DFT results

Compound & Space group & System & Functional & Remark & Result \\
\hline
Mg3RhPd2Ga3 & P-62m & Ca substituting for Mg, 1 in 9 & DFT-PBEsol & doubtful: it relaxed to a cell whose proportions differ from the given one's by over 8% & substitution energy -0.01 eV \\
Ca1 Pd2 Sn1(100) surface & Pmmn, orthorhombic & 11.4 Å thin film & DFT-PBEsol & - & work function 3.64 eV \\